First-principles data

We ran HSE06 on r²SCAN geometries on an In atom (with a share of the trapped electrons; neighbours O at 2.11, 2.17 and 2.19 Å; nearest metal In at 2.91 Å; 3.69 Å from the defect) at interstitial H (charge -1; as a hydroxyl; nearest metals Zn at 2.5 Å, Ga at 2.5 Å, In at 2.8 Å, Zn at 2.8 Å and In at 3.0 Å) in amorphous In-Ga-Zn oxide (In:Ga:Zn = 2:2:1) (remark: such values missed their lab check, which had only other elements; a learned potential made the glass; metals trap two of the electrons, and in HSE06 such forms are almost never as stable as charge +1) and found that its C_Q (e²qQ/h) of ¹¹⁵In is 282 MHz and its quadrupolar asymmetry parameter ηQ is 0.33. When Ta₅Ga₃ intermetallic [I4/mcm] (relaxed using the r2SCAN functional) is calculated with HSE06 + Boltzmann transport with a constant mean free path (remark: the same calculation in r2SCAN missed its lab check; so anisotropic that a polycrystal's value can lie far from the mean), the initial slope dρ_H/dB of the ordinary Hall resistivity for B ∥ a at 295 K (negative if electron-like) is 7.70 ×10⁻¹⁰ m³/C, the initial slope dρ_H/dB of the ordinary Hall resistivity at 295 K for B ∥ c (negative if electron-like) is 5.49 ×10⁻¹⁰ m³/C and the ordinary Hall coefficient R0 in the weak-field limit at 295 K, averaged over directions (negative for electron-like carriers) is 6.96 ×10⁻¹⁰ m³/C. We ran PBEsol on HSE06 geometries on N on O's site in alpha-quartz SiO2 [P3221] (charge 0, spin 1/2, about C1 symmetry, nucleus: O with 2 Si at 1.61 Å, 2.69 Å from the atom with the most spin, the higher in isotropic coupling's size of 2 such) and found that its isotropic part of the ¹⁷O hyperfine tensor is -0.99 MHz, its ¹⁷O axial hyperfine parameter b with A∥ = a + 2b is -8.43 MHz, its electric quadrupole interaction constant eQV_zz/h of O-17 is -4.89 MHz and its local spin population from Voronoi analysis is 0.049 electrons. We ran PBE0-D3(BJ) on gaseous Al(CH3CH(CH2)CH3)2F and found that its Al–C(ligand) bond length at the Al centre is 1.959 angstrom, its Al–F(ligand) bond length at the Al centre is 1.663 angstrom, its IAO charge on the central Al is 1.29 e and its Bader charge on the central Al is 2.35 e. We ran DD-r²SCAN on Pt on Si's site next to interstitial Na in diamond cubic Si [Fd-3m] (net spin 1 μB at charge 0 and 0 μB at charge -1) (remark: the spin is unsure) and found that its E(0/−1) - E_VBM is 0.90 eV and its E_CBM - E(0/−1) is 0.25 eV. We ran r²SCAN-D4/SMD//B3LYP-D4 on the aqueous cleavage of the Si-O bond of Si(OSi(OH)3)(OH)2-OSi(OH)3 (a cluster model of SiO2) by OH⁻ (3 further explicit waters, etchant at 1 mol/L, associative path) (remark: this method missed its lab check) and found that its Gibbs free energy barrier at 25 °C (largest rise from the reactants or any preceding minimum) is 57.8 kJ/mol and its decadic logarithm of the Eyring–Polanyi rate per bond in s⁻¹ at 25 °C with etchant at 1 mol dm⁻³ is 2.7. We ran r²SCAN+rVV10 on cerium-doped HfO₂ in the polar Pca2_1 phase, Ce on 12.5% of cation sites ((111) growth plane, +2% biaxial strain, disorder represented by a single quasi-random Hf₂₈Ce₄O₆₄ supercell) and found that its density ρ is 9.773 g/cm^3 and its effective frequency of the polar phonons is 272 cm⁻¹. When gaseous SnCl3(OMe)⁺ (doublet, cation of: trichloro(methoxo)tin) is calculated with ωB97X-D3(BJ), the charge on the Sn atom from Hirshfeld population analysis (HPA) is 0.71 e, the minimum Hirshfeld charge on a single Cl atom is -0.04 e, the Hirshfeld charge of the most positive chlorine atom is -0.03 e, the sum of Hirshfeld atomic charges over the OCH3 ligand is 0.38 e, the integrated spin density on the Sn atom (Hirshfeld partitioning) is 0.01 and the lowest Hirshfeld atomic spin density among the Cl atoms is 0.00. When O in an interstitial position (Oᵢ) in wurtzite GaN [P6₃mc] (1×10²⁰ defects per cm³ in the +1 charge state, 1 unpaired spin each, without phonon-carrier scattering, isotropic average) is calculated with HSE06 (partly with r²SCAN force constants) + T-matrix and Boltzmann transport (remark: the same calculation in r2SCAN missed its lab check on dopants that give free carriers; the defect's scattering is probably a little low; leaves out scattering by the defect's spin or reorientation; from a small supercell, whose images affect the defect strongly), the thermal conductivity (lattice part, 200 K) is 215 W/(m·K), the thermal conductivity (lattice part, 400 K) is 108 W/(m·K) and the thermal conductivity (lattice part, 600 K) is 74.8 W/(m·K). When Se-site Ni in free-standing 1T-PtSe₂ single layer is calculated with r²SCAN+rVV10 (remark: depends on the cell's size; a lower bound, as the guest's own compounds aren't counted; not checked against measurements), the formation energy at q = 0 under platinum-rich conditions with face-centered cubic nickel as the Ni source is 1.68 eV and the formation energy at q = 0 under selenium-rich conditions with face-centered cubic nickel as the Ni source is 2.21 eV. When a free-standing 1.2 nm thick (110) film of CoAl [Pm-3m] (6 atomic layers, with 8.9 H atoms/nm² adsorbed in an ordered layer on the top face, 300 K, current along [1-10]) is calculated with RPBE on rescaled PBEsol geometries (remark: not checked against measurements), the ballistic conductance per unit width is 6.39 G₀/nm, the area-specific ballistic conductance G_bal/A is 0.406 ×10¹⁵ S/m², the ballistic G/A as a fraction of the bulk value is 0.970, the (σ/τ)/(σ/τ)_bulk at equal constant τ is 0.786 and the ballistic conductance ratio G/G_clean (same crystallographic direction) is 0.989. When ferroelectric t-PbTiO₃(001) (P4mm) between (001)-oriented platinum plates with no voltage across them (21 cation planes thick, ending in TiO2, fcc Pt strained to fit the film, abrupt single-domain model, planes counted from the interface that the polarization points away from) is calculated with r²SCAN+rVV10 (remark: not checked against measurements), the average cation Bader charge in cation layer 19 is 2.29 e, the average cation Bader charge in cation layer 20 is 1.43 e and the average cation Bader charge in cation layer 21 is 2.12 e. When Ruddlesden-Popper Sr4Ti3O10 ((001) film at 0% biaxial strain, space group Cmce, the ideal Ruddlesden-Popper cell's axes a ≤ b, single domain at 0 K and fixed strain) is calculated with DFT (LDA) (remark: the same calculation in r2SCAN+rVV10 missed its lab check), the out-of-plane εr between E = −1 and +1 MV/cm is 35.5, the out-of-plane ΔP at 1 MV/cm is 3.05 μC cm⁻² and the volumetric energy storage density (ESD) at 1 MV/cm applied across the film thickness is 1.53 J/cm³. We ran rev-vdW-DF2 on the (111) surface plane of PtAl₂ intermetallic [Fm3̄m] (outer planes as cut: Pt/Al/Al/Pt at depths of 0.0/0.9/2.6/3.4 Å) (remark: not checked against measurements) and found that its surface energy (at mid-range chemical potentials) is 2.3 J m⁻², its surface energy (Al-poor limit) is 2.1 J m⁻² and its surface energy (Al-rich limit) is 2.5 J m⁻². When interstitial N in InGaZnO4 [P2/m] (with its cations ordered, in its lowest form at each charge) is calculated with hybrid DFT (HSE06) (remark: the supercell may bias an open shell's anisotropy; not checked against measurements), the strain derivative of the defect formation energy, dE_f/dε, for biaxial tension in the (001) plane, q = +2, EF at the VBM is 43 meV/% and the strain derivative of the defect formation energy under uniaxial tension along [100], charge state +2, Fermi level at the VBM is -75 meV/%. When AlCl3 adsorbed on bare monoclinic ZrO2(001) (coverage 0.93 per nm², intact) is calculated with r²SCAN+rVV10 (remark: the surface is metastable, as it has a lower form; at best metastable, as a reacted form is lower in r2SCAN+rVV10), the deformation energy of the substrate is 1.99 eV, the adsorbate contribution to the deformation energy is 2.50 eV, the interaction energy of the strained adsorbate and surface in the distortion/interaction analysis is -8.15 eV, the change in nonlocal dispersion energy on adsorption is -0.48 eV, the zero-point energy change upon adsorption (ΔZPE) is 0.06 eV and the largest harmonic wavenumber of the adsorbed species is 652 cm⁻¹.